Simulation summary

yttrium scandium oxide YScO4 (Cm, #8), (001) plane strained biaxially by +0.5% | r²SCAN (remark: doubtful) | directionally averaged hole effective mass (harmonic mean): 1.888 mₑ
anticotunnite lithium oxide, external pressure of 4 GPa | GGA-PBEsol | directionally averaged hole effective mass (harmonic mean): 1.487 mₑ
PdO2F2 (P-1) | DD-RSH-CAM | computed minimum direct band gap: 3.306 eV
AlB4N5 (I-4m2, #119), biaxially strained by -1.5% in the (100) plane, cell otherwise fixed | r²SCAN | directionally averaged hole effective mass (harmonic mean): 0.939 mₑ | E_strained − E_unstrained: 9.427 meV per atom | average in-plane normal stress (+ tensile, − compressive): -14.82 GPa
Cs2KHS2O8 (C2/m) | evGW0@r2SCAN | computed minimum direct band gap: 8.638 eV
FeCo4Pt (P6/mmm) | mBEEF | net magnetization: 1.77 μB/atom
PbCsSiO3F (P-6m2, #187) | GGA-PBEsol | directionally averaged hole effective mass (harmonic mean): 0.751 mₑ
V2Al intermetallic (Cmcm, #63) | TM | D(E) averaged from about 0.2 eV below to about 0.2 eV above E_F: 0.875 states/eV per atom
rubidium germanium chloride (Amm2, #38) | WC | conduction-band effective mass: 0.23 mₑ
Sc3Se2S2 (C2/m, #12), -1% uniaxial deformation along [010] | r²SCAN | distance from Sc to its farthest first-shell neighbor: 2.777 Å | mean strain normal to the load axis: 0.268 %
WNi intermetallic (Pmma, #51) | PET-OMat-S (machine-learned potential) | average volume per atom: 13.3 Å^3/atom
C10H6Cl2N2S2 (P-1, #2), external pressure of 4 GPa | PBEsol+D3(BJ) | directionally averaged hole effective mass (harmonic mean): 2.943 mₑ
La4GePTe2 (Imma, #74), Imma ordering, 62% unlike pairs | SOGGA (remark: doubtful: it includes the strain energy of another functional's geometry) | E − E(P2/m ordering): 21.55 meV per atom
MgMnMo2O8 (P2) | HSE | largest atomic spin magnetic moment: 4.540 μ_B
lithium niobium sulfide LiNbS2 (P-6m2, #187) | GGA-PBEsol (remark: doubtful) | orientationally averaged electronic relative permittivity ε_r,∞: 11.72 | direction-averaged n(0): 3.424
ordered Si1.5Sn0.5C (P3m1, #156), external pressure of 12 GPa | r2SCAN-L | D(E) averaged from about 0.4 eV below to about 0.4 eV above E_F: 0.132 states/eV per atom
beryllium silver tin selenide BeAg2SnSe4 (I-42m, #121), biaxially strained by +2% in the (001) plane, cell otherwise fixed | r²SCAN (remark: doubtful: the gap is so narrow that the bands may be crossed or inverted) | computed minimum direct band gap: 0.096 eV
barium yttrium gold oxide Ba2YAuO6 (P4/mmm, #123), P4/mmm ordering, 33% unlike pairs | HISS | D(E) averaged from about 0.4 eV below to about 0.4 eV above E_F: 0.316 states/eV per atom
thallium lithium bismuth chloride TlLi2BiCl6 (R-3, #148), external pressure of 2 GPa | r²SCAN | conduction-band effective mass: 0.76 mₑ
SrMgZn2In2 intermetallic (P-3m1, #164) | PET-OMat-S (machine-learned potential) | average volume per atom: 24.4 Å^3/atom
NbV3 intermetallic (P4/nmm, #129) | HSE (remark: without LO-TO splitting) | top zone-centre optical mode: 285 cm-1
Zr2Mo3Ni (R-3m) | r²SCAN | average volume per atom: 17.1 Å^3/atom
ordered Ta0.5Nb0.5Pt7 (P-1, #2) | vdW-DF-C09 (remark: doubtful: it includes the strain energy of another functional's geometry) | ΔE_f: -0.41 eV per atom
ZrTiFe7 intermetallic (Cm, #8) | GGA-PBEsol | ΔE_f: -0.18 eV per atom